Simulation summary

1. freestanding (0001)-oriented film of wurtzite AlN (P63mc, 10 cation layers thick), adsorbate-free: r2SCAN+rVV10 (remark: not checked against measurements) average metal–nitrogen bond distance for N bonded to 3 cations at the negatively poled surface 1.82 Å, mean Bader charge qB of nitrogen with 3 cation neighbours at the negatively polarised face -2.03 e